1. amorphous InGaZnO4 (cooled at 3 K/ps), O atom (bonded to 3 In and 1 Ga at 2.06 to 2.35 Å), defect-free, quenched sample 7: HSE06 on r2SCAN geometries (remark: such values missed their lab check; a learned potential made the glass) oxygen-17 quadrupolar coupling C_Q 3.01 MHz
2. In-Ga-Zn oxide (amorphous, 3:1:1 metal atomic ratio), O atom (bonded to 1 In, 1 Ga and 2 Zn at 1.93 to 2.20 Å), non-defective cell, melt-quench realization 2: r2SCAN meta-GGA (remark: such values missed their lab check; a learned potential made the glass) oxygen-17 quadrupolar coupling C_Q -1.19 MHz, η (EFG) 0.77
3. In-Ga-Zn oxide (amorphous, 1:3:2 metal atomic ratio), O atom (bonded to 1 In and 2 Ga; to 1 In, 2 Ga and 1 Zn without the defect; 3.78 Å from the defect) at an O vacancy holding one H (charge -1; as H on metal; the missing O was bonded to 2 Ga and 1 Zn; nearest metals Zn at 1.2 Å, Ga at 1.8 Å, Ga at 2.2 Å, Zn at 3.1 Å and Zn at 3.6 Å): r2SCAN meta-GGA (remark: such values missed their lab check; a learned potential made the glass; metals trap two of the electrons, and in HSE06 such forms are almost never as stable as charge +1; includes a lasting rearrangement of the glass) oxygen-17 quadrupolar coupling C_Q 3.94 MHz, η (EFG) 0.86
4. In-Ga-Zn oxide (amorphous, 5:1:3 metal atomic ratio), O atom (bonded to 2 In, 1 Ga and 1 Zn; 3.04 Å from the defect) at an O vacancy holding one H (charge +1; as H on metal; the missing O was bonded to 2 In and 2 Zn; nearest metals Zn at 1.7 Å, In at 2.5 Å, In at 2.7 Å, Zn at 2.8 Å and Ga at 3.1 Å): r2SCAN meta-GGA (remark: such values missed their lab check; a learned potential made the glass; includes a lasting rearrangement of the glass) oxygen-17 quadrupolar coupling C_Q -3.38 MHz, η (EFG) 0.61
5. non-crystalline In2O3, O atom (bonded to 4 In; 3.38 Å from the defect) at interstitial H (charge -1; as a hydroxyl; nearest metals In at 2.6 Å, In at 2.7 Å, In at 2.7 Å, In at 2.8 Å and In at 2.9 Å): LAK on r2SCAN geometries (remark: such values missed their lab check; a learned potential made the glass; it may ionize in a larger cell; metals trap two of the electrons, and in HSE06 such forms are almost never as stable as charge +1) oxygen-17 quadrupolar coupling C_Q -1.36 MHz
6. amorphous In-Ga-Zn oxide (In:Ga:Zn = 4:2:3), O atom (bonded to 3 In; to 4 In without the defect; 2.26 Å from the defect) at an O vacancy (charge +2; the missing O was bonded to 2 In, 1 Ga and 1 Zn; nearest metals In at 2.0 Å, Zn at 2.3 Å, Ga at 2.3 Å, In at 2.7 Å and In at 3.4 Å): HSE06 on r2SCAN geometries (remark: such values missed their lab check; a learned potential made the glass; the structure isn't a minimum in HSE06) oxygen-17 quadrupolar coupling C_Q 4.88 MHz
7. In-Ga-Zn oxide (amorphous, 3:1:2 metal atomic ratio), O atom (bonded to 2 In and 2 Zn at 1.90 to 2.24 Å), non-defective cell, melt-quench realization 2: HSE06 on r2SCAN geometries (remark: such values missed their lab check; a learned potential made the glass) oxygen-17 quadrupolar coupling C_Q -1.89 MHz
8. In-Ga-Zn oxide (amorphous, 1:1:2 metal atomic ratio), O atom (bonded to 3 In and 1 Zn; 2.87 Å from the defect) at an O vacancy holding one H (charge -1; as H on metal; the missing O was bonded to 3 In and 1 Zn; nearest metals Zn at 1.9 Å, In at 2.2 Å, In at 2.6 Å, In at 3.1 Å and Zn at 3.7 Å): LAK on r2SCAN geometries (remark: such values missed their lab check; a learned potential made the glass; metals trap two of the electrons, and in HSE06 such forms are almost never as stable as charge +1; includes a lasting rearrangement of the glass) oxygen-17 quadrupolar coupling C_Q 1.20 MHz
9. amorphous In-Ga-Zn oxide (In:Ga:Zn = 10:1:1), O atom (bonded to 2 In and 1 Ga; 3.49 Å from the defect) at interstitial H (charge +1; as a hydroxyl; nearest metals In at 2.7 Å, In at 2.7 Å, In at 2.8 Å, In at 2.8 Å and In at 2.9 Å): r2SCAN meta-GGA (remark: such values missed their lab check; a learned potential made the glass) oxygen-17 quadrupolar coupling C_Q 3.84 MHz, η (EFG) 0.69
10. non-crystalline Ga2O3, O atom (bonded to 3 Ga; 3.10 Å from the defect) at an O vacancy holding two H (charge +2; as one H on metal and a hydroxyl; the missing O was bonded to 4 Ga; nearest metals Ga at 1.8 Å, Ga at 2.1 Å, Ga at 2.2 Å, Ga at 2.4 Å and Ga at 3.3 Å): HSE06 on r2SCAN geometries (remark: such values missed their lab check; a learned potential made the glass) oxygen-17 quadrupolar coupling C_Q 5.85 MHz
11. amorphous indium gallium oxide with an atomic In:Ga ratio of 1:1, O atom (bonded to 2 In and 1 Ga at 1.80 to 2.22 Å), non-defective cell, melt-quench realization 1: HSE06 on r2SCAN geometries (remark: such values missed their lab check; a learned potential made the glass) oxygen-17 quadrupolar coupling C_Q 3.96 MHz
12. In-Ga-Zn oxide (amorphous, 2:1:1 metal atomic ratio), O atom (bonded to 3 In; 3.07 Å from the defect) at an O vacancy (charge 0; the missing O was bonded to 3 In and 1 Ga; nearest metals In at 1.8 Å, Ga at 1.9 Å, In at 2.6 Å, In at 3.4 Å and In at 3.6 Å): HSE06 on r2SCAN geometries (remark: such values missed their lab check; a learned potential made the glass) oxygen-17 quadrupolar coupling C_Q 5.30 MHz